HSE06-D3(BJ)//r2SCAN+rVV10 run on amorphous SiO2 with 4.1 OH per nm², etch step (*O)3Si(OH) + FNO(g) → (*O)3SiF + OH(NO)(g) (FNO replacing OH), at a site where one Si atom starts bonded to O at 1.59, O at 1.61, O at 1.64, O at 1.65 Å, 1.45 nm² cell (remark: r2SCAN+rVV10 missed its lab check on barriers; a lower path may exist; one patch of a glass that a learned potential made; one site of one small amorphous model; the saddle may be that of another motion; the surface is metastable, as it has a lower form) finished: transition-state energy (relative to the separated reactants) = 0.43 eV
harmonic transition-state theory on RPBE//rev-vdW-DF2 run on reaction Co(iPr-dad)2* → Co(iPr-dad)* + iPr-dad* on Si-terminated CoSi2(111) precovered with 16.1 Si per nm², 1.49 nm² cell, iPr-dad: 1,4-diisopropyl-1,4-diazabutadiene (remark: the surface itself rearranges; only an estimate, as no saddle converged; may be too fast, as any rise to the separated fragments isn't counted) finished: log10 of the reaction probability per collision from the gas (300 °C) = -30.0